O incorporated on the F sublattice in F6ReZn (R-3) (16.7% O doping) was studied in BLYP, where its net spin moment of the cell equals 2 μB and its largest spin moment on one atom equals 1.464 μB.

A neutral Zn vacancy (next to 2 Pd and 10 Zn) in PdZn8 (I4/mmm) (27-atom cell) was studied in HSE06, where its density of states within about 0.4 eV of the Fermi level equals 0.212 states/eV per atom.

Within LDA, S incorporated on the O sublattice in double perovskite Ba2NiO6Os (1-in-24 replacement) is found to have a density of states within about 0.4 eV of the Fermi level of 0.697 states/eV per atom, a spin polarisation near the Fermi level of 0.38 %, a net spin moment of the cell of 11.72 μB and a largest spin moment on one atom of 1.436 μB.

Within HSE06, neutral interstitial N in In2NNi6 (P4/mmm) (36 atoms per supercell) is found to have a density of states within about 0.4 eV of the Fermi level of 0.348 states/eV per atom.

FeSn2Y6 (10-10) (P-62m) (7.0 Å slab) was studied in HSE06, where its magnetic moment equals 0.0 μB per atom.

Within GFN1-xTB (tight binding), a neutral Se-on-W antisite (site 2 of 2) in NbW3S6Se2 (P-6m2) (36-atom cell) is found to have a density of states within about 0.4 eV of the Fermi level of 0.364 states/eV per atom.

Within PBEsol, AlCu4 (001) (P21/m) (12.7 Å slab) is found to have a work function of 4.6 eV.

Within PBEsol, a neutral C interstitial in W2Si (I4/mcm) (24-atom cell) is found to have a density of states within about 0.4 eV of the Fermi level of 0.531 states/eV per atom.